Compound  Space group  System  Functional  Remark  Result
wurtzite GaN  P63mc  interstitial Al, charge +3, no free-carrier scattering, 1e20 defects/cm³  HSE06 (partly with r²SCAN force constants) + T-matrix and Boltzmann transport  the same calculation in r2SCAN missed its lab check on dopants that give free carriers; the defect's scattering is probably a little low  lattice thermal conductivity perpendicular to the c axis at 300 K 79.4 W/m·K; phonon thermal conductivity parallel to the c-axis at T = 300 K 75.7 W/m·K
brookite (TiO$_2$)_8 containing 5 substitutional Hf at Ti positions  -  one quasi-random realization, no residual stress  LDA  the same calculation in r2SCAN+rVV10 missed its lab check; these methods wrongly put other TiO2 phases below rutile; the brookite cell's phonons weren't tested  total-energy difference (this phase minus rutile) -22.9 meV per formula unit
reaction Ti(CH3NCH2)(N(CH3)2)2(Cp)* → Ti(N(CH3)2)2(Cp)* + CH3NCH2* on Si-terminated C49-TiSi2(021) (axes a < c < b)  -  -  rev-vdW-DF2  this method puts whole depositions too far uphill  reaction energy with each species adsorbed separately -0.91 eV
amorphous GaZnO_x (Ga/Zn = 1/1)  -  Ga atom (bonded to 4 O; 3.16 Å from the defect) at an O vacancy holding one H (charge -1; as H on metal; the missing O was bonded to 2 Ga and 2 Zn; nearest metals Ga at 1.5 Å, Ga at 1.6 Å, Zn at 1.9 Å, Zn at 2.4 Å and Zn at 2.9 Å)  r2SCAN  such values missed their lab check; a learned potential made the glass; metals trap two of the electrons, and in HSE06 such forms are almost never as stable as charge +1  ⁷¹Ga C_Q 21.8 MHz; quadrupolar asymmetry 0.26